- monoclinic Ti6Ba2O13 (C2/m, #12): r²SCAN+U electrons per atom (filled shells, Ba 5p) 5.9, band centre from the valence band top (filled shells, Ba 5p) -13.06 eV, electrons per atom (filled shells, Ti 3d) 2.0, band centre from the valence band top (filled shells, Ti 3d) -5.11 eV, electrons per atom (filled shells, O 2p) 5.0, band centre from the valence band top (filled shells, O 2p) -4.87 eV
- monoclinic C11H9N3O2S (P21, #4): r²SCAN+rVV10 electrons per atom (filled shells, C 2p) 2.7, band centre from the valence band top (filled shells, C 2p) -5.51 eV, electrons per atom (filled shells, H 1s) 0.6, band centre from the valence band top (filled shells, H 1s) -6.90 eV, electrons per atom (filled shells, O 2p) 4.3, band centre from the valence band top (filled shells, O 2p) -4.87 eV
- tetragonal GaZn3Cu4Sr2 (P-4m2, #115): DFT (r2SCAN) electrons per atom (filled shells, Ga 4p) 3.1, band centre from the Fermi level (filled shells, Ga 4p) -2.41 eV
- La2MgGa (Cmcm): DFT (r2SCAN) electrons per atom (filled shells, La 5d) 2.4, band centre from the Fermi level (filled shells, La 5d) -1.32 eV, electrons per atom (filled shells, La 4f) 0.1, band centre from the Fermi level (filled shells, La 4f) -0.87 eV, electrons per atom (filled shells, Ga 4s) 1.3, band centre from the Fermi level (filled shells, Ga 4s) -6.08 eV